Calculated properties

formula & space group & case & functional & remark & harmonic wavenumber [1/cm] \\
\hline
quartz (SiO2) & P3_221, trigonal & carbon-copper pair (C_{Si}–Cu_{i}), charge 0, C1 symmetry, local vibrational mode: the 3rd highest of 3, in a phonon gap & RPBE at r²SCAN's lattice & its lab check passed, but had no case like this & 913 \\